First-principles data

crystal, space group, case, functional, result
Al2Si7C7N2, P3m1, -, r²SCAN+rVV10, bulk modulus 224 GPa
Hf4Ca3SrO12, R3, -, DFT (r2SCAN), volume 13.2 Å³ per atom
Hf2ZrTaO3NS4, P1, -, DFT (r2SCAN), formation energy -2.35 eV per atom
CuTi2Sb3 (001) surface, P-4m2, slab: large, DFT (r2SCAN), adsorption energy of H by r2SCAN -0.31 eV; adsorption energy of CH3 by r2SCAN 0.66 eV; adsorption energy of H less that of CH3 by r2SCAN -0.97 eV
Al6Cu6Y, Immm, -, DFT (r2SCAN), magnetic moment 0.00 μB per atom
Zr4AlN3 (10-13) surface, P6_3/mmc, -, DFT (r2SCAN), surface energy 2.08 J/m²
NH4AgZn2F6, Pmn21, (100) surface, DFT (r2SCAN), surface energy 0.46 J/m²
SnMn4Se8, F-43m, -, DFT (r2SCAN), largest atomic moment 3.88 μB; magnetisation 0.59 T; size of the spin polarisation at Fermi level 83 %; lead of parallel spins over the best other order 28 meV per magnetic atom
Ga2In6Ag2As7Te3, C2, -, DFT (r2SCAN), shear modulus 22 GPa; Young's modulus 59 GPa
PbTi2O6, C2/m, -, hybrid DFT (HSE06), calculated least direct gap 2.58 eV; calculated band gap with spin-orbit coupling 2.29 eV
Ca2SrN2, Ibca, -, r²SCAN+U, magnetic moment 0.00 μB per atom
MgAs2O6, P4_2/mnm, -, r²SCAN+rVV10, shear modulus 127 GPa; Young's modulus 318 GPa